Computed values

Crystal; Symmetry; Method; Volume-specific absorption cross-section σ_abs/V of a small sphere in H₂O (400–700 nm) [μm²/μm³]; Volume-specific absorption cross-section σ_abs/V of a small sphere in H₂O (700–1350 nm) [μm²/μm³]
NbAl; No. 65; r2SCAN meta-GGA; 15; 5.5
Zn2Sn; No. 44; r2SCAN meta-GGA; 7.6; 2.2
BiPdSnO6; P-31c; r2SCAN meta-GGA; 11; 5.9
Zr4AuC2; Cmcm; r2SCAN meta-GGA; 17; 6.6
Ba3Ga2Sn4; No. 12; r2SCAN meta-GGA; 12; 5.9
PrCuPb; No. 194; r2SCAN meta-GGA; 16; 4.9
SrSn3Se4; No. 65; r2SCAN+rVV10; 9.4; 2.3
W2Ir2PtB5; No. 44; r2SCAN meta-GGA; 12; 4.9
KMo3Se3; No. 176; r2SCAN meta-GGA; 5.6; 1.0
TaV2Mn3; No. 123; r2SCAN meta-GGA; 11; 3.7
Zr3Pd4Ga4; No. 71; r2SCAN meta-GGA; 17; 4.8
Zr2Rh; No. 63; r2SCAN meta-GGA; 15; 3.5